Calculated properties

1. α-cristobalite SiO<sub>2</sub>(101) with 4.9 Q³ silanols/nm², C atom (in C2H5Cl3Ta; bonded to 2 H, C and Ta) of the adsorbed product of the step O-TaCl4* + BEt3 → O-TaEtCl3* + BEt2Cl (earlier: TaCl5 binds at O-H and loses Cl as HCl), coverage 0.61 per nm²: r2SCAN+rVV10 (remark: the product may have lower forms) carbon–hydrogen bond length 1.10 Å, d(C–C) 1.53 Å, carbon–tantalum bond length 2.12 Å, height above the topmost non-hydrogen atom of the adsorbate-free surface 2.6 Å